DFT results

r2SCAN meta-GGA gives boron monoarsenide (F-43m) (in shear on (111) along [11-2], other stresses relaxed) a strain energy at 1.4% shear strain of 1.0 meV atom⁻¹, a strain energy at 3.5% shear strain of 6.3 meV atom⁻¹, a strain energy at 7% shear strain of 24.4 meV atom⁻¹, a strain energy at 10.5% shear strain of 53.1 meV atom⁻¹, a strain energy at 14% shear strain of 90.9 meV atom⁻¹ and a strain energy at 17.5% shear strain of 136.0 meV atom⁻¹.
r2SCAN meta-GGA gives cobalt disilicide (Fm-3m) (fluorite-type structure, in biaxial tension in (110), equal strains in the plane, free along its normal) (remark: past the first instability in r2SCAN) an energy relative to the unstrained crystal at 6% in-plane biaxial strain of 66.3 meV atom⁻¹, an energy relative to the unstrained crystal at 8% in-plane biaxial strain of 105.0 meV atom⁻¹, an energy relative to the unstrained crystal at 10% in-plane biaxial strain of 151.4 meV atom⁻¹, an energy relative to the unstrained crystal at 12% in-plane biaxial strain of 208.7 meV atom⁻¹, an energy relative to the unstrained crystal at 13.5% in-plane biaxial strain of 258.2 meV atom⁻¹ and an energy relative to the unstrained crystal at 13.8% in-plane biaxial strain of 266.8 meV atom⁻¹.
r2SCAN meta-GGA gives titanium disilicide (Fddd) (C54 structure, axes b < a < c, in shear on (001) along [010], other stresses relaxed) (remark: past the first instability in r2SCAN) a strain energy at 24.5% shear strain of 276.8 meV atom⁻¹ and a strain energy at 28% shear strain of 347.3 meV atom⁻¹.
r2SCAN meta-GGA gives scandium trialuminide (Pm-3m) (L12 structure, in shear on (111) along [1-10], other stresses relaxed) a strain energy at 19.9% shear strain of 120.8 meV atom⁻¹, a strain energy at 21% shear strain of 130.4 meV atom⁻¹, a strain energy at 22.8% shear strain of 145.7 meV atom⁻¹ and a strain energy at 24.5% shear strain of 159.9 meV atom⁻¹.
r2SCAN meta-GGA predicts that lithium metatantalate (R3c) (LiNbO3-type structure, in tension along [10-10], other stresses relaxed) has a strain energy at 10% tensile strain of 53.5 meV atom⁻¹.
r2SCAN meta-GGA gives tantalum metal (Im-3m) (in tension along [100], other stresses relaxed) a strain energy at 15% tensile strain of 131.5 meV atom⁻¹, a strain energy at 16.4% tensile strain of 150.9 meV atom⁻¹, a strain energy at 17.5% tensile strain of 166.0 meV atom⁻¹, a strain energy at 18.1% tensile strain of 174.3 meV atom⁻¹, a strain energy at 18.8% tensile strain of 182.4 meV atom⁻¹ and a strain energy at 20% tensile strain of 197.7 meV atom⁻¹.
r2SCAN meta-GGA gives copper (Fm-3m) (in tension along [110], other stresses relaxed) a strain energy at 1% tensile strain of 0.6 meV atom⁻¹, a strain energy at 2.5% tensile strain of 3.2 meV atom⁻¹, a strain energy at 5% tensile strain of 10.5 meV atom⁻¹, a strain energy at 6.2% tensile strain of 14.8 meV atom⁻¹, a strain energy at 7.5% tensile strain of 19.4 meV atom⁻¹ and a strain energy at 8.8% tensile strain of 23.9 meV atom⁻¹.
r2SCAN meta-GGA predicts that iridium (Fm-3m) (in shear on (111) along [11-2], other stresses relaxed) has a strain energy at 1.4% shear strain of 1.8 meV atom⁻¹, a strain energy at 3.5% shear strain of 11.3 meV atom⁻¹, a strain energy at 7% shear strain of 43.7 meV atom⁻¹ and a strain energy at 10.5% shear strain of 92.9 meV atom⁻¹.
r2SCAN meta-GGA predicts that silicon dioxide (P3121) (α-quartz structure, in tension along [0001], other stresses relaxed) (remark: past the first instability in r2SCAN) has a strain energy at 47.5% tensile strain of 1146.6 meV atom⁻¹.
r2SCAN meta-GGA predicts that an ordered alloy with B on 1 of 8 Si sites in Si (Fd-3m) (neutral Si7B cell of symmetry P-43m, in tension along [111], other stresses relaxed) has a strain energy at 15% tensile strain of 185.2 meV atom⁻¹, a strain energy at 17.5% tensile strain of 245.5 meV atom⁻¹, a strain energy at 18.2% tensile strain of 263.7 meV atom⁻¹, a strain energy at 18.8% tensile strain of 276.6 meV atom⁻¹ and a strain energy at 19.4% tensile strain of 292.2 meV atom⁻¹.
r2SCAN meta-GGA predicts that an ordered alloy with Sn on 1 of 2 Ge sites in Ge (Fd-3m) (neutral GeSn cell of symmetry F-43m, in tension along [111], other stresses relaxed) has a strain energy at 15% tensile strain of 166.2 meV atom⁻¹, a strain energy at 17.5% tensile strain of 212.9 meV atom⁻¹, a strain energy at 20% tensile strain of 259.9 meV atom⁻¹ and a strain energy at 22.5% tensile strain of 306.0 meV atom⁻¹.
r2SCAN meta-GGA gives hafnium dioxide (P21/c) (baddeleyite structure, axes a < b < c, β = 100°, in shear on (011) along [100], other stresses relaxed) a strain energy at 11.8% shear strain of 51.6 meV atom⁻¹.
r2SCAN meta-GGA predicts that TiN (Fm-3m) (in compression along [110], other stresses relaxed) has an E_strain at 12% compressive strain of 249.3 meV atom⁻¹, an E_strain at 14% compressive strain of 352.0 meV atom⁻¹, an E_strain at 16% compressive strain of 474.4 meV atom⁻¹ and an E_strain at 18% compressive strain of 614.2 meV atom⁻¹.
r2SCAN meta-GGA gives Al (Fm-3m) (in tension along [111], other stresses relaxed) a strain energy at 15% tensile strain of 95.3 meV atom⁻¹.
r2SCAN meta-GGA predicts that NiSi (Pnma) (MnP-type structure, axes b < a < c, in shear on (010) along [100], other stresses relaxed) has a strain energy at 16.4% shear strain of 119.5 meV atom⁻¹, a strain energy at 17.5% shear strain of 132.3 meV atom⁻¹, a strain energy at 18.4% shear strain of 142.3 meV atom⁻¹, a strain energy at 19.2% shear strain of 143.9 meV atom⁻¹ and a strain energy at 21% shear strain of 146.8 meV atom⁻¹.
r2SCAN meta-GGA predicts that ruthenium monoaluminide (Pm-3m) (in compression along [110], other stresses relaxed) (remark: run without spin, though a magnetic state lies lower at the highest stress) has an E_strain at 0.8% compressive strain of 0.8 meV atom⁻¹, an E_strain at 2% compressive strain of 5.2 meV atom⁻¹, an E_strain at 4% compressive strain of 21.6 meV atom⁻¹, an E_strain at 6% compressive strain of 49.9 meV atom⁻¹, an E_strain at 8% compressive strain of 90.3 meV atom⁻¹ and an E_strain at 10% compressive strain of 142.5 meV atom⁻¹.
r2SCAN meta-GGA gives W (Im-3m) (in uniaxial strain normal to (110), lateral lattice held) a strain energy at 18% tensile strain of 580.6 meV atom⁻¹ and a strain energy at 21% tensile strain of 737.0 meV atom⁻¹.
r2SCAN meta-GGA gives an ordered alloy with P substituting for 1 of 8 N atoms in aluminium nitride (P63mc) (wurtzite structure, neutral Al8N7P cell of symmetry P3m1, in shear on (10-10) along [-12-10], other stresses relaxed) a strain energy at 21% shear strain of 139.5 meV atom⁻¹.
r2SCAN meta-GGA gives carbon (Fd-3m) (in hydrostatic tension) an energy change ΔE from the unstrained state at 12% average linear strain of 747.8 meV atom⁻¹, an energy change ΔE from the unstrained state at 14% average linear strain of 966.9 meV atom⁻¹, an energy change ΔE from the unstrained state at 16% average linear strain of 1199.7 meV atom⁻¹, an energy change ΔE from the unstrained state at 18% average linear strain of 1442.7 meV atom⁻¹, an energy change ΔE from the unstrained state at 20% average linear strain of 1692.5 meV atom⁻¹ and an energy change ΔE from the unstrained state at 22% average linear strain of 1946.0 meV atom⁻¹.
r2SCAN meta-GGA gives gallia (C2/m) (β-gallia-type structure, axes b < c < a, β = 104°, in biaxial tension in (010), equal strains in the plane, free along its normal) (remark: past the first instability in r2SCAN) an energy relative to the unstrained crystal at 8% in-plane biaxial strain of 136.0 meV atom⁻¹, an energy relative to the unstrained crystal at 8.5% in-plane biaxial strain of 151.5 meV atom⁻¹, an energy relative to the unstrained crystal at 9% in-plane biaxial strain of 167.1 meV atom⁻¹, an energy relative to the unstrained crystal at 10% in-plane biaxial strain of 198.9 meV atom⁻¹, an energy relative to the unstrained crystal at 11% in-plane biaxial strain of 230.2 meV atom⁻¹ and an energy relative to the unstrained crystal at 12% in-plane biaxial strain of 262.1 meV atom⁻¹.
r2SCAN meta-GGA gives GaN (P63mc) (wurtzite structure, in tension along [10-10], other stresses relaxed) a strain energy at 1% tensile strain of 1.0 meV atom⁻¹, a strain energy at 2.5% tensile strain of 6.6 meV atom⁻¹, a strain energy at 5% tensile strain of 26.1 meV atom⁻¹, a strain energy at 7.5% tensile strain of 57.5 meV atom⁻¹, a strain energy at 10% tensile strain of 100.0 meV atom⁻¹ and a strain energy at 12.5% tensile strain of 151.9 meV atom⁻¹.
r2SCAN meta-GGA gives Ru (P63/mmc) (in compression along [2-1-10], other stresses relaxed) an E_strain at 12% compressive strain of 456.0 meV atom⁻¹.
r2SCAN meta-GGA predicts that carborundum (P63mc) (4H polytype, in compression along [10-10], other stresses relaxed) has an E_strain at 12% compressive strain of 252.6 meV atom⁻¹, an E_strain at 14% compressive strain of 344.0 meV atom⁻¹, an E_strain at 16% compressive strain of 446.1 meV atom⁻¹, an E_strain at 16.6% compressive strain of 477.0 meV atom⁻¹, an E_strain at 17.3% compressive strain of 518.6 meV atom⁻¹ and an E_strain at 18% compressive strain of 553.9 meV atom⁻¹.
r2SCAN meta-GGA predicts that NiAl (Pm-3m) (in uniaxial strain normal to (111), lateral lattice held) (remark: past the first instability in r2SCAN) has a strain energy at 15% tensile strain of 188.8 meV atom⁻¹, a strain energy at 18% tensile strain of 250.3 meV atom⁻¹, a strain energy at 21% tensile strain of 313.8 meV atom⁻¹, a strain energy at 24% tensile strain of 378.5 meV atom⁻¹, a strain energy at 27% tensile strain of 443.7 meV atom⁻¹ and a strain energy at 30% tensile strain of 508.8 meV atom⁻¹.
r2SCAN meta-GGA predicts that an ordered alloy with Be substituting for 1 of 8 Ga atoms in gallium(III) arsenide (F-43m) (neutral Ga7BeAs8 cell of symmetry F-43m, in shear on (111) along [11-2], other stresses relaxed) has a strain energy at 1.4% shear strain of 0.5 meV atom⁻¹, a strain energy at 3.5% shear strain of 2.7 meV atom⁻¹, a strain energy at 7% shear strain of 10.6 meV atom⁻¹, a strain energy at 10.5% shear strain of 23.2 meV atom⁻¹, a strain energy at 14% shear strain of 40.3 meV atom⁻¹ and a strain energy at 17.5% shear strain of 61.3 meV atom⁻¹.
r2SCAN meta-GGA gives palladium (Fm-3m) (in tension along [110], other stresses relaxed) (remark: a lower, probably false magnetic state was set aside; run without spin, though a magnetic state lies lower at the highest stress) a strain energy at 1% tensile strain of 0.5 meV atom⁻¹, a strain energy at 2.5% tensile strain of 2.7 meV atom⁻¹, a strain energy at 3.8% tensile strain of 5.4 meV atom⁻¹, a strain energy at 4.4% tensile strain of 6.9 meV atom⁻¹, a strain energy at 5% tensile strain of 8.4 meV atom⁻¹ and a strain energy at 7.5% tensile strain of 15.1 meV atom⁻¹.
r2SCAN meta-GGA gives BaTiO3 (P4mm) (tetragonal perovskite structure, in tension along [110], other stresses relaxed) (remark: in r2SCAN the structure is unstable, or nearly so, even before it's strained) a strain energy at 45% tensile strain of 1216.8 meV atom⁻¹, a strain energy at 47.5% tensile strain of 1313.2 meV atom⁻¹, a strain energy at 50% tensile strain of 1409.0 meV atom⁻¹ and a strain energy at 52.5% tensile strain of 1503.9 meV atom⁻¹.
r2SCAN meta-GGA gives titanium (P63/mmc) (in tension along [10-10], other stresses relaxed) (remark: in r2SCAN the structure is unstable, or nearly so, even before it's strained; run without spin, though a magnetic state lies lower at the highest stress) a strain energy at 15% tensile strain of 111.4 meV atom⁻¹, a strain energy at 17.5% tensile strain of 139.8 meV atom⁻¹, a strain energy at 20% tensile strain of 169.0 meV atom⁻¹, a strain energy at 22.5% tensile strain of 197.7 meV atom⁻¹ and a strain energy at 25% tensile strain of 224.8 meV atom⁻¹.
r2SCAN meta-GGA predicts that gold (Fm-3m) (in shear on (110) along [1-10], other stresses relaxed) has a strain energy at 17.5% shear strain of 11.2 meV atom⁻¹, a strain energy at 21% shear strain of 14.2 meV atom⁻¹ and a strain energy at 24.5% shear strain of 16.8 meV atom⁻¹.
r2SCAN meta-GGA gives indium(III) phosphide (F-43m) (in shear on (110) along [1-10], other stresses relaxed) a strain energy at 21% shear strain of 74.2 meV atom⁻¹, a strain energy at 24.5% shear strain of 99.1 meV atom⁻¹, a strain energy at 28% shear strain of 126.9 meV atom⁻¹, a strain energy at 31.5% shear strain of 157.4 meV atom⁻¹, a strain energy at 35% shear strain of 190.4 meV atom⁻¹ and a strain energy at 38.5% shear strain of 225.8 meV atom⁻¹.
r2SCAN meta-GGA gives Al2O3 (R-3c) (corundum-type structure, in hydrostatic tension) an energy change ΔE from the unstrained state at 0.8% average linear strain of 3.8 meV atom⁻¹, an energy change ΔE from the unstrained state at 2% average linear strain of 23.2 meV atom⁻¹, an energy change ΔE from the unstrained state at 4% average linear strain of 87.5 meV atom⁻¹, an energy change ΔE from the unstrained state at 6% average linear strain of 186.0 meV atom⁻¹ and an energy change ΔE from the unstrained state at 8% average linear strain of 312.5 meV atom⁻¹.
r2SCAN meta-GGA gives elemental silver (Fm-3m) (in tension along [110], other stresses relaxed) a strain energy at 8.8% tensile strain of 17.7 meV atom⁻¹ and a strain energy at 10% tensile strain of 20.8 meV atom⁻¹.